Calculated properties

| formula | space group | method | result |
|---|---|---|---|
| triclinic AuCl5Tl | P-1 | r²SCAN+rVV10 | nearest-neighbour bond length d(Au–Cl) 2.29 angstrom; nearest-neighbour bond length d(Tl–Cl) 2.36 angstrom |
| trigonal O6PtSbZn | P-31c | r²SCAN | average Bader volume of Zn 9.2 Å3; average Bader volume of Pt 11.8 Å3; average Bader volume of Sb 9.2 Å3; average Bader volume of O 11.9 Å3 |
| hexagonal AlCrMg14 | P-6m2 | r²SCAN | E_f 0.04 eV atom⁻¹ |
| tetragonal FeIr6Mg | P4/mmm | r²SCAN | E_f -0.12 eV atom⁻¹ |